First-principles data

| Formula | Space group | System | Functional | Remark | Formation energy [eV] |
|---|---|---|---|---|---|
| titanium palladium antimonide (Ti10PdSb5) | C2 | neutral interstitial carbon, 32-atom supercell, referenced to the pure elements | LDA | doubtful: it includes the strain energy of another functional's geometry | 0.73 |